AgCu<sub>2</sub>PS<sub>4</sub> [Pmn2<sub>1</sub>, #31], Co at the Ag position, 1 out of 4 by r²SCAN → total magnetic moment per cell 2 Bohr magnetons, largest local magnetic moment (spin contribution) 1.801 Bohr magnetons
Fr<sub>2</sub>PtTe<sub>2</sub> [Immm, #71], neutral Pt vacancy defect, supercell of 35 atoms by r²SCAN+rVV10 → total magnetic moment per cell 2 Bohr magnetons, largest local magnetic moment (spin contribution) 0.238 Bohr magnetons
TiV3O8 [Pm], neutral V vacancy (site 1 of 3), 24-atom cell by DFT-LDA → total magnetic moment per cell 0.996 Bohr magnetons, largest local magnetic moment (spin contribution) 0.410 Bohr magnetons
InSb [P3m1], Te substituting for In, 1 in 18 by DFT-LDA (remark: doubtful) → total magnetic moment per cell 0.242 Bohr magnetons, largest local magnetic moment (spin contribution) 0.067 Bohr magnetons
CoCuIn<sub>2</sub> [P4/mmm, #123], neutral Co vacancy defect, supercell of 32 atoms by r²SCAN (remark: doubtful) → total magnetic moment per cell 0.790 Bohr magnetons
Ag2HPO4 [P3112], Ni substituting for Ag (5-fold site), 1 in 6 by GGA-PBEsol (remark: doubtful: the moment doesn't fit the electron count, so bands are partly filled on this k-mesh) → total magnetic moment per cell 1.573 Bohr magnetons, largest local magnetic moment (spin contribution) 1.309 Bohr magnetons
ThNAt [P4/nmm], neutral H interstitial, 24-atom cell by r²SCAN+D3(BJ) → total magnetic moment per cell 1 Bohr magnetons
cotunnite-type SnCl<sub>2</sub> [Pnma, #62], Bi at the Sn position, 12.5% Bi substitution by r²SCAN+rVV10 → total magnetic moment per cell 0.999 Bohr magnetons, largest local magnetic moment (spin contribution) 0.418 Bohr magnetons
KBaVF<sub>6</sub> [P3m1, #156], neutral F vacancy defect (site 1 of 2), supercell of 27 atoms by r²SCAN+D3(BJ) → total magnetic moment per cell 7 Bohr magnetons, largest local magnetic moment (spin contribution) 2.008 Bohr magnetons
Cs<sub>2</sub>Ag<sub>2</sub>HfSe<sub>4</sub> [C222, #21], neutral Hf vacancy defect, supercell of 36 atoms by r²SCAN+D3(BJ)-ATM → total magnetic moment per cell 2 Bohr magnetons, largest local magnetic moment (spin contribution) 0.261 Bohr magnetons
Rb4TlF5 [I4], neutral F vacancy (6-fold site), 40-atom cell by r²SCAN+rVV10 → total magnetic moment per cell 1 Bohr magnetons, largest local magnetic moment (spin contribution) 0.085 Bohr magnetons
Cd<sub>2</sub>Hg<sub>5</sub>Te<sub>7</sub> [I-4m2, #119], neutral Hg vacancy defect (site 3 of 3), supercell of 28 atoms by GGA-PBEsol (remark: doubtful) → total magnetic moment per cell 0.296 Bohr magnetons, largest local magnetic moment (spin contribution) 0.037 Bohr magnetons
In<sub>2</sub>MnTeO<sub>8</sub> [Cmmm, #65], Mg at the In position, 1 out of 4 by optB86b-vdW+U → total magnetic moment per cell 5.074 Bohr magnetons, largest local magnetic moment (spin contribution) 3.128 Bohr magnetons
Mn<sub>4</sub>SnO<sub>8</sub> [C2/m, #12], S at the O position (site 2 of 3), 1 out of 16 by r²SCAN+rVV10 (remark: not the ground state) → total magnetic moment per cell 32 Bohr magnetons, largest local magnetic moment (spin contribution) 3.552 Bohr magnetons
pyrite-type SiN<sub>2</sub>, Rh at the Si position, 1 out of 16 by r²SCAN+rVV10 → total magnetic moment per cell 1 Bohr magnetons, largest local magnetic moment (spin contribution) 0.447 Bohr magnetons
CoPbO6At [No. 149], F(i)^{0}, 27-atom supercell by GGA-PBEsol → total magnetic moment per cell 1.072 Bohr magnetons, largest local magnetic moment (spin contribution) 0.257 Bohr magnetons
MgCN<sub>2</sub> [Pnma, #62], O at the N position (site 2 of 2), 1 out of 16 by r²SCAN+rVV10 → total magnetic moment per cell 1 Bohr magnetons, largest local magnetic moment (spin contribution) 0.216 Bohr magnetons
FrMnSb [P4/nmm, #129], neutral Fr self-interstitial, supercell of 24 atoms by mTASK → total magnetic moment per cell 1 Bohr magnetons, largest local magnetic moment (spin contribution) 4.556 Bohr magnetons
Rb<sub>2</sub>Sb<sub>2</sub>Al<sub>2</sub>O<sub>7</sub> [P-3m1, #164], F at the O position (5-fold site), 1 out of 14 by WC → total magnetic moment per cell 1 Bohr magnetons, largest local magnetic moment (spin contribution) 0.596 Bohr magnetons
Ni<sub>2</sub>SiO<sub>4</sub> [Fd-3m, #227], Rh at the Ni position, 1 out of 16 by GGA-PBEsol → total magnetic moment per cell 29 Bohr magnetons, largest local magnetic moment (spin contribution) 1.555 Bohr magnetons
wurtz-stannite MgCu<sub>2</sub>SiS<sub>4</sub>, Nb at the Cu position, 1 out of 8 by r²SCAN+rVV10 → total magnetic moment per cell 4 Bohr magnetons, largest local magnetic moment (spin contribution) 1.921 Bohr magnetons
HP3-SiS<sub>2</sub>, Rh at the Si position, 1 out of 8 by MVS → total magnetic moment per cell 1.015 Bohr magnetons, largest local magnetic moment (spin contribution) 0.522 Bohr magnetons
Mg<sub>2</sub>Pb<sub>3</sub>S<sub>5</sub> [C2/m, #12], Bi at the Pb position (site 1 of 2), 1 out of 12 by TASK (remark: doubtful: the moment doesn't fit the electron count, so bands are partly filled on this k-mesh) → total magnetic moment per cell 0.564 Bohr magnetons, largest local magnetic moment (spin contribution) 0.056 Bohr magnetons
La2PbTiO6 [R3], F substituting for O (site 1 of 2), 1 in 24 by GGA-PBEsol → total magnetic moment per cell 1 Bohr magnetons, largest local magnetic moment (spin contribution) 0.120 Bohr magnetons
InGaAlN3 [P63mc], Ti substituting for In, 1 in 8 by GGA-PBEsol (remark: doubtful) → total magnetic moment per cell 0.125 Bohr magnetons, largest local magnetic moment (spin contribution) 0.067 Bohr magnetons
ferroelectric LiTaO<sub>3</sub>, Ba at the Ta position, 1 out of 8 by GGA-PBEsol → total magnetic moment per cell 3 Bohr magnetons, largest local magnetic moment (spin contribution) 0.481 Bohr magnetons
anatase TiO<sub>2</sub> [I4<sub>1</sub>/amd, #141], La at the Ti position, 1 out of 10 by PBEsol+U → total magnetic moment per cell 1 Bohr magnetons, largest local magnetic moment (spin contribution) 0.162 Bohr magnetons
CaIrO3-type MgGeO<sub>3</sub>, Ru at the Ge position, 1 out of 6 by GGA-PBEsol → total magnetic moment per cell 2 Bohr magnetons
MnPdNiAu [I-4m2, #119], Ag at the Ni position, 1 out of 8 by vdW-DF2 (remark: doubtful) → total magnetic moment per cell 0.333 Bohr magnetons
RaPdO<sub>3</sub> [P6<sub>3</sub>mc, #186], neutral Pd vacancy defect, supercell of 30 atoms by PBEsol+SOC (remark: doubtful: the moment doesn't fit the electron count, so bands are partly filled on this k-mesh) → total magnetic moment per cell 3.871 Bohr magnetons, largest local magnetic moment (spin contribution) 0.430 Bohr magnetons, magnitude of the largest atomic orbital magnetic moment 0.042 Bohr magnetons
SrWO<sub>4</sub> [C2/c, #15], In at the W position, 1 out of 4 by r²SCAN → total magnetic moment per cell 3 Bohr magnetons, largest local magnetic moment (spin contribution) 0.806 Bohr magnetons
CsScMnBr6 [P312], Cl substituting for Br, 5.56% Cl by GGA-PBEsol → total magnetic moment per cell 15 Bohr magnetons, largest local magnetic moment (spin contribution) 4.460 Bohr magnetons